{"compound": "Ga dangling bond (backed by three N) with Ge in place of the Ga near the interface of HfO2 on GaN(0001)", "system": "0.7 Å into the GaN from interface 1, the Ga face, (0001), of GaN against HfO2", "method": "HISS", "remark": "one site in one model; the same calculation in HSE06 missed its lab check", "energy of the +2/+1 transition level relative to the valence-band edge of GaN [eV]": 1.67, "energy of the +1/0 transition level relative to the valence-band edge of GaN [eV]": 2.15}
{"compound": "near-interface O interstitial at SiO2 on GaN(1-100)", "system": "5.4 Å into the GaN from interface 1, bonded to 4 Ga at charge +2, bonded to 1 Ga + 1 N at charge 0", "method": "DFT (r2SCAN)", "remark": "one site in one model; includes a wider rearrangement of the stack; the defect moves or rebonds away from this site; the same calculation in HSE06 missed its lab check", "energy of the +2/+1 transition level relative to the valence-band edge of GaN [eV]": 0.70, "energy of the +1/0 transition level relative to the valence-band edge of GaN [eV]": 0.89}
{"compound": "F_N substitutional defect near the Si3N4/GaN interface, polar-face model", "system": "1.2 Å into the GaN from interface 1, the Ga face, (0001), of GaN against Si3N4", "method": "hybrid DFT (HSE06)", "remark": "one site in one model; this method missed its lab check", "energy of the +2/0 transition level relative to the valence-band edge of GaN [eV]": 2.62}
{"compound": "an O vacancy with 2 N in place of 2 O beside it near the interface of Al2O3 on GaN(0001)", "system": "0.8 Å into the amorphous Al2O3 from interface 1, the Ga face, (0001), of GaN against Al2O3", "method": "HISS", "remark": "one site in one model; a metastable level in HSE06; the defect moves or rebonds away from this site; includes a wider rearrangement of the stack; the same calculation in HSE06 missed its lab check", "energy of the +1/0 transition level relative to the valence-band edge of GaN [eV]": 1.04}